Relaxed structures from a DFT study of Co on Al's site in Al8SbAs7 (F-43m)

They can include metastable forms and reference structures, such as a clean host or a free molecule. Learned potentials proposed many of the starting structures, and made any amorphous part.

A periodic cell (Al31As28CoSb4, atomic moments summing to 1.8 μB), relaxed in r2SCAN with forces of up to 0.15 eV/Å left:
64
Lattice="0 11.485 0 -11.485 0 0 0 0 11.485" pbc="T T T"
As -8.686 2.8 0.027
As -2.894 2.884 0.008
As -8.602 8.592 0.008
Sb -11.415 0.071 0.075
Al -4.326 1.422 1.427
Al -1.44 4.31 1.433
Al -10.064 7.16 1.428
Al -7.176 10.046 1.434
Co -9.975 1.511 1.549
Al -7.261 4.225 1.458
Al -4.243 7.243 1.487
Al -1.479 10.007 1.523
As -0.009 2.809 2.805
As -8.678 11.478 2.805
As -2.887 0.007 2.878
As -5.753 2.868 2.856
As -8.619 5.733 2.856
As -2.881 5.737 2.873
As -11.48 8.599 2.879
As -5.749 8.605 2.873
Al -7.262 1.48 4.214
Al -10.006 4.225 4.214
Al -1.439 1.436 4.304
Al -4.329 4.306 4.304
Al -7.18 7.157 4.304
Al -1.506 7.234 4.251
Al -10.05 10.047 4.304
Al -4.252 9.98 4.25
As -8.626 2.86 5.724
As -2.881 2.875 5.733
As -5.748 5.738 5.742
Sb -0.007 5.741 5.737
As -8.611 8.606 5.733
Sb -5.745 11.48 5.737
As -0.004 11.482 5.732
As -2.869 8.617 5.757
Al -10.061 1.425 7.162
Al -4.247 1.504 7.244
Al -7.186 4.301 7.16
Al -1.503 4.252 7.231
Al -9.982 7.239 7.244
Al -4.314 7.173 7.171
Al -7.234 9.983 7.231
Al -1.425 10.061 7.177
As -8.602 0.013 8.598
As -2.846 0.002 8.639
As -11.473 2.884 8.598
As -5.758 2.871 8.609
As -8.615 5.727 8.609
As -2.871 5.756 8.612
As -5.731 8.615 8.612
As 0.001 8.64 8.639
Al -1.472 1.546 10.017
Al -4.26 4.255 9.978
Al -7.231 7.226 9.979
Al -9.94 10.015 10.017
Al -7.192 1.446 10.066
Al -10.041 4.294 10.067
Al -1.429 7.177 10.057
Al -4.309 10.057 10.057
Sb -5.741 5.745 11.479
As -0.006 5.736 11.478
As -2.849 8.637 11.479
As -5.751 11.479 11.478

A periodic cell (Al31As28CoSb4, atomic moments summing to 3.1 μB), relaxed in r2SCAN with forces of up to 0.18 eV/Å left:
64
Lattice="0 11.485 0 -11.485 0 0 0 0 11.485" pbc="T T T"
Sb -11.395 0.089 0.014
As -2.884 2.873 0.003
As -8.614 8.602 0.003
Al -4.319 1.427 1.429
Al -1.428 4.294 1.429
Al -10.059 7.167 1.429
Al -7.191 10.057 1.428
Al -7.27 4.216 1.479
Al -4.251 7.235 1.481
Al -1.462 10.024 1.485
Co -9.956 1.53 1.553
As -8.644 0.012 2.862
As -2.878 0.002 2.865
As -11.471 2.842 2.863
As -5.746 2.869 2.864
As -8.617 5.74 2.864
As -2.873 5.732 2.867
As -11.483 8.608 2.865
As -5.754 8.613 2.867
Al -7.241 1.488 4.244
Al -9.999 4.247 4.245
Al -1.498 7.234 4.245
Al -4.252 9.988 4.245
Al -1.44 1.434 4.306
Al -4.32 4.306 4.307
Al -7.18 7.166 4.307
Al -10.054 10.045 4.308
As -8.617 2.87 5.742
As -2.878 2.873 5.739
As -5.748 5.738 5.739
As -8.613 8.608 5.739
As -2.876 8.61 5.744
Sb -5.738 11.476 5.75
As -0.004 11.483 5.733
Sb -0.01 5.749 5.751
Al -10.059 1.427 7.164
Al -4.249 1.497 7.244
Al -1.501 4.25 7.237
Al -7.179 4.307 7.17
Al -9.99 7.237 7.243
Al -4.317 7.169 7.168
Al -7.237 9.986 7.237
Al -1.434 10.052 7.163
As -8.617 0.007 8.605
As -11.479 2.87 8.604
As -5.754 2.871 8.613
As -8.615 5.733 8.613
As -2.878 5.75 8.612
As -5.737 8.608 8.612
As -0.014 8.624 8.62
As -2.861 11.473 8.621
Al -1.491 1.508 9.993
Al -4.258 4.251 9.986
Al -7.235 7.228 9.986
Al -9.98 9.994 9.992
Al -7.179 1.425 10.055
Al -10.06 4.307 10.054
Al -1.437 7.171 10.052
Al -4.315 10.049 10.052
As -8.68 2.807 11.481
Sb -5.757 5.729 11.479
As -0.009 5.741 11.484
As -2.854 8.632 11.48
As -5.745 11.477 11.484

A periodic cell (Al31As28CoSb4, charge +2), relaxed in r2SCAN:
64
Lattice="0 11.485 0 -11.485 0 0 0 0 11.485" pbc="T T T"
As -2.886 2.866 0.009
Sb -5.777 5.709 -0.001
As -8.619 8.6 0.009
Sb -11.341 0.145 0.12
As -8.735 2.752 0.101
Al -4.324 1.424 1.429
Al -1.448 4.324 1.391
Al -10.063 7.162 1.429
Al -7.162 10.038 1.391
Al -7.273 4.214 1.528
Al -4.257 7.229 1.468
Al -1.486 10.001 1.528
Co -9.98 1.506 1.575
As -8.661 0.063 2.791
As -11.422 2.825 2.79
As -2.876 0.015 2.862
As -5.723 2.877 2.868
As -2.874 5.734 2.87
As -8.609 5.764 2.868
As -11.472 8.611 2.862
As -5.752 8.612 2.87
Al -7.241 1.542 4.229
Al -9.944 4.244 4.229
Al -1.505 7.243 4.235
Al -4.243 9.981 4.235
Al -1.437 1.409 4.307
Al -4.316 4.32 4.317
Al -7.166 7.17 4.317
Al -10.077 10.05 4.307
As -0.001 0.001 5.733
As -2.871 2.87 5.723
As -5.745 5.741 5.75
Sb -0.016 5.733 5.728
As -8.616 8.616 5.724
As -2.875 8.611 5.745
Sb -5.752 11.47 5.729
As -8.613 2.873 5.758
Al -10.061 1.425 7.159
Al -4.258 1.509 7.239
Al -7.172 4.314 7.183
Al -1.514 4.252 7.233
Al -9.977 7.228 7.238
Al -4.315 7.171 7.169
Al -7.234 9.972 7.233
Al -1.433 10.052 7.156
As -8.615 0.008 8.594
As -11.479 2.871 8.594
As -5.773 2.861 8.63
As -8.625 5.713 8.63
As -2.879 5.751 8.615
As -5.735 8.607 8.615
As -0.018 8.629 8.624
As -2.857 11.467 8.624
Al -1.5 1.545 9.973
Al -4.263 4.248 9.974
Al -7.239 7.223 9.974
Al -9.941 9.986 9.973
Al -7.192 1.389 10.065
Al -10.098 4.295 10.065
Al -1.442 7.175 10.051
Al -4.311 10.044 10.051
As -0.009 5.749 11.48
As -2.85 8.637 11.48
As -5.737 11.478 11.479

A periodic cell (Al31As28CoSb4, charge +2, atomic moments summing to 2.9 μB), relaxed in r2SCAN with forces of up to 0.19 eV/Å left:
64
Lattice="0 11.485 0 -11.485 0 0 0 0 11.485" pbc="T T T"
As -8.699 2.787 0.034
As -2.886 2.868 0.021
Sb -5.77 5.716 0.001
As -8.618 8.6 0.021
Sb -11.386 0.1 0.132
Al -4.333 1.418 1.43
Al -1.434 4.317 1.422
Al -10.068 7.153 1.43
Al -7.169 10.052 1.423
Al -7.274 4.211 1.497
Al -4.204 7.282 1.501
Al -1.476 10.01 1.532
Co -9.947 1.54 1.577
As -0.02 2.802 2.798
As -8.684 11.466 2.798
As -2.891 0.009 2.876
As -5.749 2.861 2.861
As -8.625 5.737 2.86
As -2.886 5.718 2.871
As -11.478 8.596 2.876
As -5.769 8.6 2.871
Al -7.273 1.494 4.204
Al -9.992 4.213 4.205
Al -1.508 7.253 4.249
Al -4.233 9.978 4.249
Al -1.442 1.425 4.313
Al -4.338 4.303 4.313
Al -7.183 7.148 4.313
Al -10.061 10.045 4.313
Sb -5.768 -0.001 5.724
As -8.633 2.853 5.727
As -2.879 2.875 5.728
As -5.75 5.737 5.741
Sb -0.002 5.719 5.725
As -8.61 8.607 5.728
As -0.007 11.479 5.735
As -2.874 8.612 5.762
Al -7.186 4.301 7.142
Al -10.063 1.423 7.16
Al -4.226 1.503 7.239
Al -1.505 4.25 7.232
Al -4.32 7.167 7.166
Al -9.983 7.261 7.239
Al -7.236 9.982 7.233
Al -1.424 10.062 7.175
As -8.604 0.016 8.594
As -11.47 2.882 8.594
As -5.776 2.867 8.615
As -8.619 5.71 8.615
As -2.864 5.766 8.605
As -5.72 8.622 8.605
As -0.003 8.642 8.642
As -2.845 11.484 8.642
Al -4.216 4.243 9.948
Al -7.242 7.27 9.948
Al -1.462 1.543 9.998
Al -9.943 10.023 9.998
Al -7.188 1.426 10.068
Al -10.06 4.298 10.068
Al -1.421 7.176 10.058
Al -4.31 10.065 10.058
As -0.006 5.737 11.479
As -2.841 8.645 11.466
As -5.75 11.48 11.479

A periodic cell (Al31As28CoSb4, charge -2, atomic moments summing to 1.8 μB), relaxed in r2SCAN with forces of up to 0.16 eV/Å left:
64
Lattice="0 11.485 0 -11.485 0 0 0 0 11.485" pbc="T T T"
As -2.872 2.862 0
Sb -5.737 5.75 0.001
As -0.008 5.723 -0.001
As -8.624 8.614 0
As -5.764 11.478 -0.001
Sb -11.371 0.115 0.107
Al -4.321 1.423 1.43
Al -10.063 7.165 1.43
Al -1.444 10.042 1.437
Co -9.884 1.602 1.505
Al -7.262 4.224 1.452
Al -1.406 4.261 1.475
Al -4.243 7.243 1.49
Al -7.225 10.08 1.475
As -8.691 0.042 2.823
As -11.444 2.795 2.823
As -2.866 0 2.864
As -5.764 2.857 2.87
As -8.629 5.722 2.87
As -2.877 5.733 2.87
As -5.753 8.609 2.87
As -0.002 8.62 2.864
Al -7.276 1.435 4.228
Al -10.051 4.21 4.228
Al -1.492 7.234 4.24
Al -4.252 9.994 4.239
Al -1.408 1.466 4.279
Al -4.327 4.295 4.301
Al -7.191 7.159 4.301
Al -10.02 10.078 4.279
As -8.623 2.863 5.737
As -2.878 2.87 5.735
As -5.75 5.736 5.738
Sb -0.005 5.752 5.75
As -8.616 8.608 5.735
As -2.877 8.609 5.743
Sb -5.734 11.481 5.75
As -0.01 11.476 5.731
Al -10.065 1.422 7.169
Al -4.243 1.498 7.238
Al -1.497 4.244 7.233
Al -7.188 4.298 7.168
Al -9.988 7.243 7.238
Al -4.317 7.169 7.173
Al -7.242 9.989 7.233
Al -1.434 10.053 7.173
As -5.747 2.867 8.606
As -0.009 2.862 8.614
As -8.619 5.739 8.606
As -2.878 5.744 8.615
As -5.743 8.608 8.615
As -0.01 8.616 8.619
As -8.624 11.477 8.614
As -2.87 11.477 8.619
Al -1.454 1.438 10.038
Al -4.255 4.239 9.997
Al -7.247 7.231 9.997
Al -10.048 10.032 10.037
Al -7.202 1.453 10.059
Al -10.033 4.284 10.059
Al -1.433 7.167 10.06
Al -4.32 10.053 10.06
As -8.625 2.861 11.456
As -2.864 8.622 11.476

A periodic cell (Al31As28CoSb4, charge -1, atomic moments summing to 2.5 μB), relaxed in r2SCAN with forces of up to 0.13 eV/Å left:
64
Lattice="0 11.485 0 -11.485 0 0 0 0 11.485" pbc="T T T"
Sb -11.434 0.053 0.045
As -8.66 2.825 0.03
As -2.874 2.869 0.003
Sb -5.74 5.745 0
As -8.617 8.612 0.002
Al -4.32 1.427 1.43
Al -1.419 4.289 1.449
Al -10.059 7.166 1.43
Al -7.197 10.067 1.449
Co -9.984 1.502 1.522
Al -7.259 4.227 1.46
Al -4.247 7.239 1.489
Al -1.473 10.013 1.467
As -8.646 0.025 2.839
As -11.461 2.84 2.839
As -2.869 0.006 2.866
As -5.749 2.87 2.866
As -8.616 5.737 2.867
As -2.873 5.737 2.869
As -11.48 8.617 2.865
As -5.749 8.613 2.869
Al -7.252 1.468 4.234
Al -10.018 4.234 4.234
Al -1.492 7.238 4.242
Al -4.248 9.994 4.242
Al -1.418 1.454 4.29
Al -4.32 4.306 4.304
Al -7.181 7.166 4.304
Al -10.032 10.068 4.29
As -8.618 2.868 5.736
As -2.876 2.872 5.735
As -5.747 5.739 5.742
Sb -0.004 5.749 5.744
As -8.614 8.61 5.735
As -2.873 8.614 5.742
Sb -5.737 11.482 5.745
As -0.004 11.482 5.732
Al -10.059 1.427 7.169
Al -4.25 1.497 7.24
Al -1.495 4.248 7.232
Al -7.184 4.303 7.171
Al -9.989 7.236 7.24
Al -4.314 7.173 7.17
Al -7.239 9.991 7.232
Al -1.431 10.055 7.169
As -8.615 0.002 8.61
As -11.484 2.871 8.61
As -5.754 2.869 8.615
As -8.618 5.732 8.615
As -2.877 5.746 8.61
As -5.741 8.609 8.611
As -0.008 8.618 8.616
As -2.868 11.478 8.617
Al -1.476 1.478 10.01
Al -4.255 4.245 9.992
Al -7.241 7.231 9.993
Al -10.009 10.01 10.01
Al -7.203 1.449 10.073
Al -10.037 4.284 10.073
Al -1.434 7.17 10.052
Al -4.316 10.052 10.052
As -0.006 5.735 11.48
As -2.867 8.619 11.474
As -5.751 11.48 11.48

A periodic cell (Al31As28CoSb4, charge +1, atomic moments summing to 1.2 μB), relaxed in r2SCAN with forces of up to 0.21 eV/Å left:
64
Lattice="0 11.485 0 -11.485 0 0 0 0 11.485" pbc="T T T"
As -8.69 2.798 0.026
As -2.885 2.867 0.005
As -8.62 8.602 0.005
Sb -11.39 0.096 0.102
Al -4.327 1.42 1.429
Al -1.425 4.295 1.402
Al -10.067 7.16 1.429
Al -7.192 10.062 1.403
Co -9.96 1.528 1.53
Al -7.26 4.228 1.459
Al -4.24 7.247 1.47
Al -1.479 10.009 1.522
As -8.71 0.03 2.822
As -11.457 2.778 2.822
As -2.885 0.007 2.872
As -5.748 2.874 2.85
As -8.614 5.739 2.85
As -2.872 5.724 2.862
As -11.481 8.601 2.871
As -5.763 8.615 2.863
Al -7.265 1.521 4.214
Al -9.967 4.223 4.214
Al -1.508 7.231 4.233
Al -4.255 9.979 4.233
Al -1.444 1.411 4.317
Al -4.324 4.307 4.299
Al -7.181 7.163 4.299
Al -10.077 10.043 4.317
As -2.876 2.873 5.724
As -5.743 5.744 5.731
Sb -0.011 5.733 5.727
As -8.614 8.611 5.724
As -2.878 8.609 5.745
Sb -5.755 11.476 5.726
As -0.012 11.475 5.746
As -8.615 2.872 5.753
Al -10.064 1.423 7.16
Al -4.251 1.509 7.232
Al -1.506 4.249 7.228
Al -7.167 4.319 7.167
Al -9.978 7.236 7.232
Al -4.317 7.17 7.166
Al -7.239 9.981 7.228
Al -1.438 10.049 7.17
As -8.603 0.02 8.594
As -11.467 2.885 8.594
As -5.751 2.876 8.607
As -8.61 5.736 8.607
As -2.869 5.757 8.608
As -5.731 8.619 8.608
As -0.01 8.632 8.63
As -2.855 11.477 8.631
Al -1.476 1.545 9.982
Al -4.251 4.256 9.972
Al -7.23 7.236 9.972
Al -9.942 10.011 9.982
Al -7.184 1.447 10.052
Al -10.041 4.303 10.051
Al -1.431 7.172 10.058
Al -4.316 10.056 10.058
As -5.754 0.006 11.474
As -11.482 5.733 11.474
Sb -5.742 5.744 11.476
As -2.844 8.644 11.473

A periodic cell (Al31As28CoSb4, charge +1, atomic moments summing to 2.5 μB), relaxed in r2SCAN:
64
Lattice="0 11.485 0 -11.485 0 0 0 0 11.485" pbc="T T T"
As -2.889 2.876 0.006
Sb -5.77 5.717 0.006
As -8.61 8.598 0.008
Sb -11.382 0.101 0.058
Al -4.322 1.421 1.424
Al -1.45 4.321 1.415
Al -10.066 7.164 1.425
Al -7.166 10.039 1.415
Al -7.277 4.209 1.503
Al -4.248 7.239 1.484
Al -1.47 10.017 1.528
Co -9.931 1.558 1.578
As -0.03 2.816 2.826
As -8.673 11.458 2.825
As -2.883 0.008 2.872
As -5.748 2.856 2.86
As -8.63 5.737 2.859
As -2.884 5.735 2.874
As -11.478 8.604 2.872
As -5.753 8.603 2.873
Al -7.269 1.502 4.22
Al -9.98 4.217 4.221
Al -1.504 7.237 4.246
Al -4.249 9.981 4.247
Al -1.452 1.42 4.32
Al -4.329 4.305 4.306
Al -7.181 7.156 4.305
Al -10.067 10.035 4.32
As -8.621 2.863 5.746
As -2.882 2.872 5.731
As -5.747 5.739 5.739
Sb -0.004 5.73 5.729
As -8.613 8.604 5.731
Sb -5.755 11.483 5.729
As -0.005 11.482 5.738
As -2.873 8.612 5.753
Al -10.063 1.423 7.165
Al -4.243 1.506 7.243
Al -7.176 4.311 7.17
Al -1.51 4.251 7.232
Al -9.98 7.243 7.241
Al -4.316 7.17 7.173
Al -7.234 9.976 7.231
Al -1.428 10.058 7.173
As -8.603 0.011 8.594
As -11.476 2.882 8.595
As -5.749 2.872 8.606
As -8.614 5.738 8.607
As -2.872 5.755 8.616
As -5.731 8.614 8.617
As -0.006 8.636 8.637
As -2.849 11.48 8.638
Al -7.169 1.428 10.041
Al -1.479 1.553 10.004
Al -10.059 4.319 10.04
Al -4.256 4.256 9.986
Al -7.23 7.232 9.987
Al -9.931 10.006 10.003
Al -1.431 7.175 10.06
Al -4.31 10.055 10.06
As -5.749 -0.001 11.476
As -8.696 2.791 11.463
As -0.003 5.737 11.477
As -2.845 8.64 11.483

A periodic cell (Al31As28CoSb4, atomic moments summing to 3.1 μB), relaxed in r2SCAN with forces of up to 0.18 eV/Å left:
64
Lattice="0 11.485 0 -11.485 0 0 0 0 11.485" pbc="T T T"
Sb 0 0 0.001
As -2.869 2.877 0.003
As -8.606 8.615 0.002
Al -4.309 1.431 1.423
Al -1.426 4.319 1.419
Al -10.052 7.175 1.423
Al -7.165 10.057 1.42
Al -9.988 1.497 1.483
Al -7.233 4.251 1.49
Al -4.245 7.239 1.478
Al -1.496 9.988 1.486
As -2.862 0.011 2.868
As -5.727 2.878 2.869
As -0.008 2.87 2.864
As -2.871 5.736 2.868
As -8.605 5.757 2.869
As -11.473 8.621 2.868
As -5.748 8.612 2.867
As -8.615 11.476 2.864
Al -7.234 1.495 4.217
Al -9.989 4.25 4.217
Al -1.518 7.268 4.226
Al -4.216 9.966 4.226
Al -1.429 1.431 4.316
Al -4.324 4.332 4.334
Al -7.151 7.16 4.335
Al -10.053 10.055 4.316
As -8.616 2.867 5.748
As -2.863 2.879 5.731
As -8.605 8.621 5.731
As -0.002 11.482 5.741
Sb -0.007 5.747 5.754
As -5.711 5.771 5.78
As -2.914 8.569 5.816
Sb -5.736 11.477 5.754
Al -7.157 4.327 7.148
Al -10.061 1.423 7.172
Al -4.234 1.501 7.232
Al -9.983 7.249 7.232
Co -4.318 7.166 7.175
Al -1.44 10.044 7.163
Al -1.514 4.255 7.26
Al -7.23 9.971 7.26
As -8.608 0.014 8.61
As -11.47 2.876 8.61
As -5.748 2.876 8.608
As -8.608 5.736 8.608
As -2.9 5.782 8.573
As -5.702 8.586 8.571
As -0.002 8.616 8.618
As -2.868 11.481 8.618
Al -7.169 1.436 10.049
Al -1.49 1.5 9.98
Al -10.048 4.315 10.049
Al -4.224 4.263 9.957
Al -1.448 7.157 10.033
Al -7.22 7.26 9.956
Al -9.984 9.994 9.98
Al -4.328 10.036 10.033
As -5.738 0.003 11.476
As -8.608 2.876 11.477
As -11.481 5.747 11.476
Sb -5.742 5.742 11.48
As -2.866 8.617 11.469

A periodic cell (Al31As28CoSb4, charge +2), relaxed in r2SCAN:
64
Lattice="0 11.485 0 -11.485 0 0 0 0 11.485" pbc="T T T"
Sb -11.482 0.003 0.006
Al -4.295 1.428 1.431
Al -1.42 4.309 1.417
Al -10.056 7.189 1.431
Al -7.176 10.064 1.418
Al -9.977 1.506 1.49
Al -7.23 4.253 1.48
Al -4.242 7.241 1.484
Al -1.486 9.998 1.503
As -2.871 5.734 2.849
As -5.749 8.613 2.849
As -5.735 2.89 2.874
As -0.009 2.866 2.869
As -8.593 5.748 2.873
As -0.017 8.61 2.889
As -8.618 11.475 2.87
As -2.873 11.468 2.889
Al -7.238 1.505 4.229
Al -9.979 4.246 4.228
Al -1.427 1.415 4.308
Al -4.27 4.327 4.313
Al -7.157 7.214 4.313
Al -1.519 7.197 4.253
Al -4.287 9.965 4.253
Al -10.069 10.056 4.307
Sb -5.739 0.006 5.744
As -8.594 2.89 5.747
As -2.876 2.857 5.726
Sb -11.478 5.744 5.744
As -8.627 8.609 5.727
As -0.024 11.459 5.746
As -5.634 5.85 5.809
As -3.007 8.477 5.88
Al -10.057 1.427 7.153
Al -4.247 1.5 7.235
Al -1.496 4.24 7.189
Al -7.147 4.336 7.191
Al -9.984 7.237 7.236
Co -4.321 7.163 7.218
Al -7.243 9.988 7.19
Al -1.45 10.034 7.217
As -2.937 5.844 8.508
As -5.641 8.546 8.509
As -8.602 0.001 8.614
As -2.869 0.004 8.612
As -11.483 2.882 8.614
As -5.743 2.873 8.601
As -8.611 5.741 8.601
As -11.479 8.616 8.612
Al -7.169 1.439 10.048
Al -1.483 1.501 9.989
Al -10.045 4.314 10.048
Al -4.268 4.26 9.964
Al -7.225 7.216 9.965
Al -1.426 7.218 10.049
Al -9.982 10.002 9.99
Al -4.267 10.057 10.049
As -8.608 2.876 11.472
As -2.867 2.887 11.468
As -0.004 5.742 11.466
Sb -5.729 5.755 11.475
As -8.597 8.617 11.469
As -2.863 8.621 11.482
As -5.743 11.48 11.466

A periodic cell (Al31As28CoSb4, charge +2, atomic moments summing to 1.9 μB), relaxed in r2SCAN:
64
Lattice="0 11.485 0 -11.485 0 0 0 0 11.485" pbc="T T T"
As -2.868 2.871 0.006
As -8.613 8.616 0.006
Al -4.302 1.425 1.427
Al -1.422 4.322 1.423
Al -10.058 7.181 1.427
Al -7.161 10.061 1.423
Al -9.966 1.519 1.5
Al -7.236 4.248 1.5
Al -4.221 7.264 1.499
Al -1.494 9.99 1.497
As -2.87 0.005 2.863
As -5.726 2.881 2.869
As -0.012 2.874 2.872
As -2.873 5.731 2.87
As -8.603 5.758 2.869
As -11.479 8.614 2.863
As -5.752 8.611 2.871
As -8.61 11.471 2.872
Al -7.227 1.52 4.237
Al -9.964 4.258 4.238
Al -1.513 7.286 4.247
Al -4.198 9.972 4.247
Al -1.425 1.418 4.308
Al -4.307 4.335 4.335
Al -7.149 7.176 4.335
Al -10.066 10.058 4.308
As -2.874 2.861 5.717
Sb -0.016 5.748 5.74
As -8.622 8.61 5.718
Sb -5.735 11.469 5.74
As -0.003 11.481 5.739
As -8.605 2.878 5.754
As -5.703 5.781 5.795
As -2.938 8.545 5.809
Al -1.445 10.039 7.138
Al -10.055 1.429 7.154
Al -4.228 1.52 7.248
Al -7.15 4.334 7.172
Al -1.521 4.253 7.225
Co -4.314 7.17 7.195
Al -9.965 7.256 7.247
Al -7.229 9.964 7.225
As -8.606 0.002 8.603
As -11.481 2.877 8.603
As -5.76 2.868 8.614
As -8.615 5.724 8.614
As -2.922 5.777 8.573
As -5.707 8.561 8.572
As -0.022 8.612 8.595
As -2.872 11.461 8.595
Al -1.501 1.516 9.968
Al -4.217 4.252 9.971
Al -1.443 7.177 10.032
Al -7.232 7.267 9.973
Al -9.969 9.984 9.969
Al -4.307 10.04 10.032
Al -7.169 1.424 10.052
Al -10.06 4.315 10.052
Sb -0.001 0 11.471
As -8.611 2.873 11.467
Sb -5.746 5.736 11.472
As -0.006 5.745 11.471
As -2.87 8.614 11.463
As -5.739 11.478 11.472

A periodic cell (Al31As28CoSb4, charge +2, atomic moments summing to 3 μB), relaxed in r2SCAN with forces of up to 0.21 eV/Å left:
64
Lattice="0 11.485 0 -11.485 0 0 0 0 11.485" pbc="T T T"
As -2.865 2.873 0.008
Sb -5.756 5.728 0.002
As -8.611 8.619 0.008
Al -4.312 1.427 1.421
Al -1.418 4.32 1.417
Al -10.056 7.172 1.421
Al -7.164 10.066 1.417
Al -9.976 1.508 1.492
Al -7.251 4.233 1.498
Al -4.221 7.263 1.487
Al -1.488 9.996 1.493
As -2.859 0.016 2.865
As -5.729 2.875 2.865
As -0.015 2.869 2.87
As -2.876 5.723 2.87
As -8.609 5.755 2.866
As -11.468 8.625 2.865
As -5.76 8.607 2.87
As -8.615 11.469 2.87
Al -7.236 1.508 4.212
Al -9.975 4.248 4.212
Al -1.52 7.29 4.209
Al -4.193 9.964 4.209
Al -1.426 1.428 4.319
Al -4.338 4.331 4.328
Al -7.153 7.146 4.328
Al -10.056 10.058 4.319
As -2.879 2.877 5.719
As -8.607 8.605 5.719
As -0.003 11.481 5.741
As -8.615 2.869 5.757
Sb -0.015 5.747 5.752
As -5.7 5.784 5.792
As -2.926 8.558 5.836
Sb -5.737 11.467 5.751
Al -7.15 4.334 7.145
Al -10.061 1.422 7.161
Al -4.216 1.514 7.243
Al -1.543 4.267 7.234
Co -4.318 7.166 7.173
Al -9.97 7.268 7.243
Al -7.217 9.941 7.234
Al -1.434 10.05 7.159
As -8.595 -0.001 8.602
As -5.763 2.869 8.609
As 0 2.889 8.602
As -8.615 5.72 8.609
As -2.926 5.812 8.594
As -5.672 8.558 8.594
As -0.01 8.617 8.617
As -2.866 11.474 8.617
Al -1.491 1.514 9.967
Al -4.218 4.251 9.96
Al -1.44 7.174 10.049
Al -7.233 7.266 9.96
Al -9.97 9.993 9.967
Al -4.31 10.044 10.049
Al -7.169 1.423 10.054
Al -10.061 4.314 10.054
Sb -11.483 0.002 11.48
As -5.739 -0.001 11.476
As -8.616 2.868 11.466
As 0 5.745 11.476
As -2.859 8.625 11.477

A periodic cell (Al31As28CoSb4, charge -2, atomic moments summing to 1.9 μB), relaxed in r2SCAN with forces of up to 0.16 eV/Å left:
64
Lattice="0 11.485 0 -11.485 0 0 0 0 11.485" pbc="T T T"
As -2.87 2.873 0.001
As -11.479 5.742 -0.001
As -8.61 8.614 0.001
Al -4.304 1.437 1.426
Al -1.437 4.315 1.432
Al -10.047 7.18 1.426
Al -7.168 10.047 1.432
Al -9.992 1.492 1.488
Al -7.228 4.256 1.489
Al -4.253 7.231 1.488
Al -1.499 9.984 1.489
As -2.872 0.011 2.863
As -5.735 2.872 2.867
As -0.004 2.871 2.868
As -8.612 5.749 2.867
As -2.873 5.738 2.878
As -11.473 8.611 2.863
As -5.746 8.611 2.878
As -8.613 11.48 2.868
Al -1.438 1.434 4.315
Al -7.231 1.492 4.251
Al -9.992 4.253 4.251
Al -4.355 4.345 4.35
Al -7.139 7.129 4.35
Al -1.507 7.266 4.263
Al -10.05 10.046 4.315
Al -4.218 9.976 4.263
As -11.478 0.006 5.739
As -8.61 2.874 5.742
As -2.869 2.88 5.736
Sb -0.01 5.737 5.741
As -8.604 8.614 5.737
As -2.875 8.608 5.746
Sb -5.746 11.474 5.741
As -5.68 5.804 5.811
Al -7.134 4.349 7.129
Co -4.254 7.231 7.123
Al -1.449 10.035 7.137
Al -10.047 1.437 7.164
Al -4.252 1.493 7.231
Al -9.991 7.232 7.231
Al -1.53 4.281 7.279
Al -7.203 9.954 7.279
As -8.612 0.007 8.608
As -11.477 2.872 8.608
As -5.743 2.882 8.61
As -8.601 5.741 8.61
As -2.94 5.803 8.551
As -5.681 8.544 8.551
As -0.014 8.608 8.61
As -2.876 11.47 8.61
Al -7.167 1.435 10.044
Al -1.499 1.49 9.982
Al -10.049 4.317 10.043
Al -4.205 4.282 9.955
Al -1.471 7.123 10.018
Al -7.203 7.279 9.955
Al -9.994 9.985 9.983
Al -4.36 10.012 10.018
As -5.741 0.004 11.484
As -8.612 2.873 11.477
Sb -5.743 5.741 11.468
As -2.872 8.612 11.469
Sb -0.002 11.483 11.48

A periodic cell (Al31As28CoSb4, charge -1, atomic moments summing to 2.5 μB), relaxed in r2SCAN with forces of up to 0.13 eV/Å left:
64
Lattice="0 11.485 0 -11.485 0 0 0 0 11.485" pbc="T T T"
Sb 0.001 0.001 -0.001
As -2.865 2.873 -0.001
Al -4.305 1.433 1.428
Al -1.43 4.314 1.429
Al -10.051 7.179 1.428
Al -7.17 10.053 1.429
Al -9.989 1.495 1.485
Al -7.23 4.254 1.485
Al -4.248 7.236 1.489
Al -1.494 9.99 1.489
As -2.871 0.003 2.869
As -5.735 2.875 2.865
As -0.002 2.87 2.865
As -8.609 5.749 2.865
As -2.866 5.741 2.87
As -11.481 8.612 2.869
As -5.743 8.618 2.869
As -8.614 11.482 2.865
Al -7.232 1.495 4.243
Al -9.99 4.252 4.243
Al -1.433 1.43 4.309
Al -4.326 4.331 4.325
Al -7.152 7.158 4.325
Al -1.511 7.256 4.268
Al -4.228 9.973 4.268
Al -10.054 10.051 4.309
As -11.484 0 5.738
Sb -5.742 0.001 5.735
As -8.611 2.873 5.738
As -2.867 2.876 5.732
Sb -11.483 5.742 5.734
As -8.608 8.617 5.731
As -5.707 5.777 5.77
As -2.911 8.574 5.78
Al -7.154 4.331 7.146
Al -1.452 10.032 7.146
Al -10.051 1.433 7.166
Al -4.247 1.493 7.23
Al -1.506 4.268 7.247
Al -9.991 7.237 7.229
Co -4.313 7.171 7.182
Al -7.216 9.978 7.247
As -8.609 0.007 8.608
As -11.476 2.874 8.608
As -5.74 2.88 8.606
As -8.605 5.744 8.607
As -2.897 5.78 8.577
As -5.704 8.588 8.577
As -0.004 8.617 8.608
As -2.866 11.479 8.607
Al -7.166 1.438 10.042
Al -1.491 1.491 9.985
Al -10.046 4.317 10.043
Al -4.223 4.269 9.971
Al -1.445 7.155 10.033
Al -7.215 7.26 9.971
Al -9.993 9.994 9.986
Al -4.328 10.04 10.033
As -5.742 0.005 11.481
As -8.609 2.874 11.472
As -11.478 5.743 11.481
Sb -5.74 5.744 11.475
As -8.611 8.618 11.483
As -2.868 8.615 11.471
